DFT results

Calculations on Mg3Rh2Cu [Cmmm] with DFT-r2SCAN yield a 44 component of the elastic stiffness tensor in Voigt notation of 79.3 GPa, a 55 component of the elastic stiffness tensor in Voigt notation of 78.6 GPa and a 66 component of the elastic stiffness tensor in Voigt notation of 41.4 GPa.